HSE06+SOC gives Sb2TeSe2 (#160) a thermopower S (undoped, T = 300 K) of -55 μV/K, a thermopower S (undoped, T = 600 K) of 23 μV/K and a thermopower S (undoped, T = 900 K) of 37 μV/K.